Computed values

## rhenium impurity at the CSL Σ3 (112)[1$\bar{1}$0] symmetric tilt boundary in face-centred cubic copper, one solute atom per 0.63 nm²
r2SCAN results
remark: not checked against measurements
segregation energy to the free surface, referenced to a substitutional solute in bulk Cu, most favourable site on either fracture surface (negative favours segregation): -0.04 eV

## Na at the Cu/TiN coincidence phase boundary with (111) planes facing each other and N-terminated TiN, one solute atom per 0.66 nm², matched at 4:3 surface cells, rotated by 30°, TiN strained by -2.4% and -2.4%
r2SCAN results
remark: not checked against measurements; an idealized interface, with no sites tried inside the TiN; the two sides sheared, so it depends on the coverage
free-surface segregation energy of a solute from a substitutional site in bulk Cu to the Cu fracture surface (negative if bound): -2.59 eV